monoclinic Zr3PbO7 in P21/m, No. 11
functional: derived from HSE06, and from the study of self-trapping (r2SCAN, with the carrier's self-interaction removed), with any spin-orbit correction
calculated band gap, with any spin-orbit shift, less the depth of the self-trapped hole's level: 2.24 eV

triclinic Cr8Y7LuTe8O48 in P-1, No. 2, (10-1) surface plane
functional: r2SCAN+U
remark: may be polar
surface energy: 1.35 J/m2

cubic Ag32NbY31 in Im-3m, No. 229
functional: LDA
shear modulus: 31 GPa
Young's modulus: 82 GPa

ReGaGe in I4mm, (103) surface
functional: r²SCAN
surface energy: 2.06 J/m2

orthorhombic Cu3PS4 in Pmn21, No. 31
functional: r2SCAN+rVV10
bulk modulus: 92 GPa

monoclinic InB3O6 in C2, No. 5
functional: r²SCAN
net moment: 0.00 μB/atom

monoclinic ZrHf3O in Cm, No. 8
functional: r²SCAN
bulk modulus: 139 GPa

CoGa3(NO2)4(NO3)16 in C2
functional: r2SCAN+rVV10
shear modulus: 9 GPa
Young's modulus: 23 GPa

ThOs2Ge2 in I4/mmm, (001) surface
functional: r²SCAN
surface energy: 1.35 J/m2

orthorhombic Ga8Au3Tb3 in Immm, No. 71, (100) surface plane
functional: r²SCAN
work function: 4.27 eV

Gd2HfB4 in C2/m, (001) surface
functional: RPBE
adsorption energy of H by RPBE: -0.63 eV
adsorption energy of NH2 by RPBE: -0.97 eV
adsorption energy of H less that of NH2 by RPBE: 0.35 eV

monoclinic ordered Mg0.8Zn0.2O in C2/m, No. 12, (101) surface plane
functional: r²SCAN
surface energy: 1.04 J/m2

rhombohedral MoBa3O6 in R-3, No. 148
functional: r2SCAN+rVV10
electrons' distance to the next band at their edge: 0.25 eV
holes' least distance to the next band, among the states near their edge: 0.00 eV
hole mass in the lightest direction: 7.03 mₑ
hole mass in the heaviest direction: 9.97 mₑ
distance from the holes' edge to the other spin's: 0.00 eV
holes' distance to the next band at their edge: 0.11 eV

rhombohedral Sc2C3N6 in R-3c, No. 167, start: r²SCAN
functional: G₀W₀@r2SCAN
least direct gap by G0W0 from r2SCAN: 5.65 eV
excess of the least direct gap over the band gap by G0W0 from r2SCAN: 0.08 eV

tetragonal SnBeAg2S4 in I-42m, No. 121
functional: HSE06
complexity factor of the holes in HSE06: 2.6
hole mass in HSE06, in the lightest direction: 0.77 mₑ
hole mass in HSE06, in the heaviest direction: 1.04 mₑ
least vertical distance from the holes' band to the next, near its edge, in HSE06: 0.01 eV
assured complexity factor of the holes in HSE06: 2.5
assured density-of-states mass of the holes in HSE06: 1.70 mₑ

Ag2CdIn in Pmm2
functional: r²SCAN
volume: 19.4 Å³/atom

tetragonal Bi2SmO4Br in P4/mmm, No. 123
functional: G₀W₀@r2SCAN
remark: 4f levels left out
calculated band gap by G0W0: 2.58 eV

Nb2O5 in C2
functional: r²SCAN
remark: no self-trapped carrier was found
electron self-trapping energy: 0.00 eV
self-trapping energy of an electron on a metal or metalloid: 0.00 eV

NdFe2Si2 in I4/mmm
functional: r²SCAN
density: 6.29 g/cm³
energy above competing phases: -1 meV/atom
states at Fermi level: 0.28 per eV per atom

VWO4 in Pbcn
functional: r²SCAN
density: 7.87 g/cm³
energy above competing phases: 37 meV/atom
cohesive energy: 6.41 eV/atom
states at Fermi level: 0.32 per eV per atom

monoclinic Ir8Fe3 in C2/m, No. 12, (112) surface plane
functional: r²SCAN
surface energy: 2.48 J/m2

trigonal BiK3As6Se12 in P-3, No. 147
functional: r2SCAN+rVV10
bulk modulus: 19 GPa

tetragonal IrCo4 in I4/m, No. 87
functional: r²SCAN
shear modulus: 102 GPa
Young's modulus: 266 GPa

monoclinic Ga2Sr3O6 in P21, No. 4, (001) surface plane
functional: r²SCAN
surface energy: 0.74 J/m2